Calculated properties

tetragonal Fe2TiSr3O9 (P4/mmm), +1.6% uniaxial strain along [110] by rSCAN -> net spin moment 0.53 μB/atom
triclinic Ni2UP2O10 (P-1) by DFT-PBEsol -> net spin moment 0.00 μB/atom
hexagonal VMo3S8 (P-6m2), +0.75% biaxial strain in the (0001) plane by vdW-DF2 -> net spin moment 0.08 μB/atom
monoclinic FeLiI4 (P2/m) by r2SCAN+rVV10 -> net spin moment 0.83 μB/atom
cubic AlFe (Pm-3m), -0.8% biaxial strain in the (111) plane by DFT (r2SCAN) (remark: doubtful: the cell's symmetry or starting geometry may have kept it from a lower structure) -> net spin moment 0.97 μB/atom
tetragonal GaCo4Mn3 (P4/mmm) by DFT (r2SCAN) -> net spin moment 1.50 μB/atom
hexagonal FeTe (P63/mmc) by DFT-PBEsol -> net spin moment 0.78 μB/atom
trigonal Al4SnFe7 (P-3m1) by HSEsol -> net spin moment 1.52 μB/atom
cubic Os2Er (Fd-3m) by DFT (r2SCAN) -> net spin moment 0.93 μB/atom [experiment: Os2Er (P63/mmc): saturation moment per atom 1.77 μB]
tetragonal Zn2CoFeV8 (I4/mmm) by mBEEF (remark: doubtful) -> net spin moment 0.16 μB/atom
monoclinic CrZr5N6 (C2/m) by hybrid DFT (HSE06) (remark: not the ground state) -> net spin moment 0.24 μB/atom
tetragonal Ni2Pd2Co (I4mm) by HSE12 -> net spin moment 0.99 μB/atom
hexagonal WMnN2 (P63/mmc) by WC -> net spin moment 0.64 μB/atom
monoclinic C18H19F2FeN6O3S2 (Cc) by rVV10 (remark: doubtful: the run may have ended in a false, metastable or unconverged electronic or spin state) -> net spin moment 0.10 μB/atom
triclinic Pt2V2S6TeSe (P1), spins alternating (001) planes by rVV10 -> net spin moment 0.01 μB/atom
cubic Co4RhTa (F-43m) by hybrid DFT (HSE06) -> net spin moment 1.27 μB/atom
Ni2Cu3 (Immm), +2% biaxial strain in the (100) plane by DFT (r2SCAN) -> net spin moment 0.18 μB/atom
Co2Ga2Se5 (P-3m1), at 4.5 GPa by hybrid DFT (HSE06) -> net spin moment 0.22 μB/atom
tetragonal CoRb2F4 (I4/mmm), spins ferromagnetic by DFT (LDA) -> net spin moment 0.43 μB/atom
Pb4Fe3O8F (P4/mmm), at 3 GPa by BEEF-vdW -> net spin moment 0.72 μB/atom
tetragonal FeRuBi2O6 (P4/mmm) by r2SCAN+rVV10 -> net spin moment 0.62 μB/atom
tetragonal AuNiCr2 (P4/mmm) by hybrid DFT (HSE06) -> net spin moment 0.22 μB/atom
rhombohedral FeMgCl6 (R-3), spins alternating (10-11) planes by SOGGA -> net spin moment 0.00 μB/atom
hexagonal In3FeZr2 (P63/mmc) by DFT-PBEsol (remark: not the ground state) -> net spin moment 0.40 μB/atom